HSE06 run on 2H-WSe2 (P63/mmc), P on Se's site next to a vacancy of W, 2H polytype, at the measured lattice, charge -1, Cs symmetry (remark: the ground state's spin is unsure) finished: P-Se bond distance at the defect site = 2.309 Å